Computed values

Task: estimate the DD-PBE0 on HSE06 geometries result for V$_{O}$-Mg$_{Hf}$ in monoclinic hafnium dioxide (charge -1, spin 1/2, on the O site with 3 Hf at a mean 2.08 Å, about C1 symmetry, nucleus: Hf with 7 O at 2.05 to 2.25 Å, 3.38 Å from the atom with the most spin).
Answer: Voronoi atomic spin population ρ 0.007 electrons

Task: estimate the r2SCAN on HSE06 geometries result for H$_{i}$-P$_{C}$ in 4H-carborundum (space group P6$_{3}$mc, no. 186) (4H polytype, charge +1, spin 1/2, on the hexagonal site of C, about Cs symmetry, nucleus: P with 1 H at 1.72 Å and 4 Si at 2.15 to 2.18 Å, part of the defect, 1.72 Å from the atom with the most spin) (remark: this charge is never the stable one).
Answer: Voronoi atomic spin population ρ 0.102 electrons

Task: estimate the DD-PBE0 on HSE06 geometries result for Y$_{i}$ in diamond cubic elemental silicon (space group Fd-3m, no. 227) (charge 0, spin 3/2, about Td symmetry, nucleus: Si with 4 Si at 2.35 Å, 5.97 Å from the atom with the most spin, mean of 12 alike) (remark: the ground state is unsure; probably depends on the cell's size).
Answer: Voronoi atomic spin population ρ 0.010 electrons

Task: estimate the r2SCAN on HSE06 geometries result for Ti on Si's site next to a vacancy of N in beta-Si3N4 (space group P63/m) (charge -3, spin 1, on the N site with 3 Si at a mean 1.74 Å, about Cs symmetry, nucleus: Si with 4 N at 1.67 to 1.77 Å, 2.95 Å from the atom with the most spin, mean of 2 alike) (remark: the ground state is unsure).
Answer: Voronoi atomic spin population ρ 0.025 electrons